Within HSE06 on r2SCAN geometries, an O atom (neighbours Ga at 1.82 Å (which has 3 O), In at 2.13 Å (5 O), In at 2.19 Å (6 O); 2.79 Å from the defect) at an O vacancy (charge +1; the missing O was bonded to 1 In and 2 Ga; nearest metals Ga at 1.8 Å, Ga at 2.0 Å, In at 2.5 Å, In at 3.2 Å and Ga at 3.7 Å) in amorphous InGaZnO4 quenched at 3 K/ps (remark: not checked against measurements; a learned potential made the glass; this form is never the stable one in HSE06) is found to have a ¹⁷O a_iso of -22.8 MHz, an oxygen-17 principal hyperfine parameter A of smallest magnitude of -6.1 MHz, a ¹⁷O hyperfine tensor eigenvalue of second-largest magnitude of -6.7 MHz and a largest-magnitude principal value of the ¹⁷O hyperfine tensor of -55.6 MHz.